Computed values

Formula & System & Method & Remark & Stable charge with the Fermi level at the VBM of 4H-SiC [e] & Stable charge with the Fermi level at the CBM of 4H-SiC [e] \\
\hline
C on Si's site near the interface of SiO2 on the polar faces of 4H-SiC & 1.4 Å into the 4H-SiC from interface 2, the C face, (000-1), of 4H-SiC against SiO2, at a site bonded to 4 C & TASK & one site in one model; shallow levels aren't counted; includes a wider rearrangement of the stack & 2 & 0.00 \\